Calculated properties

With r2SCAN+D3(BJ), we obtain for ordered MoS₀.₅SeTe₀.₅ (No. 156) (P3m1 site ordering, fraction of unlike pairs = 27%) an E_form of -0.7 eV atom⁻¹.
With SevenNet-0 (machine-learned potential), we obtain for Pb4SnSe5 (I4/mmm) (-0.8% biaxial strain in the (001) plane) a V/N of 29 Å^3/atom.
Calculations on alpha-aluminum(III) oxide (No. 167) (biaxial ε∥ = -1.2%, (0001) plane) with LAK yield an electron effective mass m* of 0.39 m0.
With mBJ, we obtain for Al₂N₅Sc₂Y (No. 12) a mh* (harmonic average over directions) of 0.495 m0.
Calculations on Au₂CaCd (No. 225) (in the CaPd₂Cd lattice) with PBEsol yield a C44 of 61.19 GPa and a ν (Hill average) of 0.391.
With SevenNet-l3i5 (machine-learned potential), we obtain for Pb₃STe₂ (No. 164) a G_Hill of 20.86 GPa, an aggregate Young's modulus Y (VRH) of 53.58 GPa, a C11 of 66.61 GPa, a C12 of 24.74 GPa, a C13 of 32.50 GPa and a C33 of 59.28 GPa.
With PBEsol, we obtain for zinc metasilicate (No. 8) an E_form of -2.1 eV atom⁻¹. When ZnSiO3 (phase not stated) is measured, the formation enthalpy is -1263 kJ/mol (298 K).
Calculations on InGaAl2O6 (R3) (-2.4% uniaxial strain along [0001]) with PBEsol yield an electron effective mass m* of 0.31 m0.
Calculations on ordered Hf₀.₇₅Zr₀.₂₅N (No. 65) (under 6 GPa) with PBE yield a largest N–ligand distance in the first coordination shell of 2.291 Å and a relative volume change of -2.147 %.
With LDA, we obtain for MnRhCd2 (Fm-3m) (at 3 GPa) a net magnetic moment μ of 0.9 μB per atom.
With PET-MAD-S 1.6 (machine-learned potential), we obtain for ordered Pb₃P₀.₅As₁.₅ (No. 166) a B0 of 39 GPa.
With vdW-DF-C09, we obtain for a sheet of LuLaTe6 (+1.5% biaxial strain in its plane) (remark: doubtful) an electronic DOS in a window of about ±0.2 eV centered on the Fermi energy of 0.310 states/eV per atom.
Calculations on LaLuAl2O6 (P4/mmm) (at 4.5 GPa) with rSCAN yield an electron effective mass m* of 0.52 m0.
With PBEsol, we obtain for spinel lithium orthomolybdate a mass per unit volume of 3.902 g cm⁻³, a mean nearest-neighbor separation of 1.875 Å, a lattice parameter a of 8.395 Å and a mean distance d_avg of the 6 nearest atoms from the Li site of 2.123 Å. Experimentally, Li2MoO4 (Fd-3m) has a = 8.434 Å (spinel, high-temperature phase, phenakite type under normal conditions). Experimentally, Li2MoO4 (R-3) has a density of 3.03 g/cm³ (single crystal).
With PBEsol, we obtain for W2In2PC (Amm2) a calculated bandgap of 0.0 eV.
Calculations on CuMnV2O6 (R3) with PBE+U yield a largest single-site spin moment (m_max) of 4.550 μ_B.